Simulation summary

compound & system & functional & remark & quadrupole interaction constant C_Q of the ⁷¹Ga nucleus [MHz] \\
\hline
low-density a-InGaZnO4 model with ρ = 5.24 g·cm⁻³ & Ga atom (bonded to 5 O at 1.87 to 2.17 Å), pristine structure from quench run 6 & LAK on r²SCAN geometries & such values missed their lab check; a learned potential made the glass & 5.7 \\